First-principles data

FeO2 in Pbcn
functional: DFT (r2SCAN)
mass density: 5.25 g cm⁻³
E_compound − E_competing phases: 45 meV per atom
E_coh per atom: 4.83 eV atom⁻¹
total density of states (TDOS) at EF: 0.07 per eV per atom

Sn2Pd2S15 in #1
functional: derived from the RPA on formation and cohesion (on r²SCAN's orbitals)
ΔEf per S atom (RPA): -0.28 eV

MgSi5 in #143
functional: DFT (r2SCAN)
magnetization M: 0.0 μ_B/atom

IrP2 in P21/c
functional: r²SCAN+rVV10
energy released on O2 uptake: 5.10 eV per molecule
first-step O2 uptake by mass: 23.6 %

CaSrS2 in #129
functional: DFT (r2SCAN)
compression modulus: 56 GPa

Ru6Si in P63/m
functional: DFT (r2SCAN)
mass density: 11.29 g cm⁻³
E_compound − E_competing phases: 140 meV per atom
E_coh per atom: 6.11 eV atom⁻¹
total density of states (TDOS) at EF: 1.06 per eV per atom

perovskite TaCeN3 in #62
functional: B3LYP
E_form: -1.3 eV atom⁻¹

CuPd4Ni3 in #99
functional: DFT (r2SCAN)
V/N: 13 Å³ per atom

In2Be3O4 in #121
functional: DFT (r2SCAN)
E_form: -2.1 eV atom⁻¹

CoMn3Ta2 in #194
functional: DFT (r2SCAN)
largest atomic magnetic moment: 2.58 μB
magnetization: 0.00 T
abs(P(EF)): 0.00 %
min(E_non-FM) − EFM: -32 meV per magnetic atom

V3Zn2O8 in #96
functional: hybrid DFT (HSE06)
V/N: 11 Å³ per atom

HfF in #221
functional: DFT (r2SCAN)
V/N: 16 Å³ per atom

IrRhPtBiO6 in #66
functional: DFT (r2SCAN)
V/N: 12 Å³ per atom

Pt2HfMgSb2 in #31
functional: r²SCAN+rVV10
E_form: -0.6 eV atom⁻¹

VRu2O6 in #4
functional: r²SCAN+U
V/N: 10 Å³ per atom

Ag2OF in #14
functional: DFT (r2SCAN)
V/N: 14 Å³ per atom

Bi2Sc2YTe in #194
functional: DFT (r2SCAN)
compression modulus: 63 GPa

LaCoC2 in Amm2
functional: DFT (r2SCAN)
calculated band gap: 0.0 eV

Ti3GaO6 in #1
functional: r²SCAN+U
E_form: -2.9 eV atom⁻¹

V4YO8 in #14
functional: DFT (r2SCAN)
mass density: 4.99 g cm⁻³
E_compound − E_competing phases: -7 meV per atom
E_coh per atom: 6.44 eV atom⁻¹
total density of states (TDOS) at EF: 0.18 per eV per atom

FeAs3 in Im-3
functional: DFT (r2SCAN)
mass density: 6.49 g cm⁻³
E_compound − E_competing phases: 17 meV per atom
E_coh per atom: 3.40 eV atom⁻¹
total density of states (TDOS) at EF: 0.11 per eV per atom

SnTi2O4 in #4
functional: r²SCAN+U+rVV10
remark: the magnetic order is undecided
largest atomic magnetic moment: 0.25 μB
magnetization: 0.01 T
abs(P(EF)): 16 %
min(E_non-FM) − EFM: 0.0 meV per magnetic atom

Th2MnCoC2H2 in P42/mnm
functional: DFT (r2SCAN)
largest atomic magnetic moment: 1.80 μB
magnetization: 0.00 T
abs(P(EF)): 0.00 %
min(E_non-FM) − EFM: -140.9 meV per magnetic atom

ZrMg3O5 in #14
functional: DFT (r2SCAN)
V/N: 11 Å³ per atom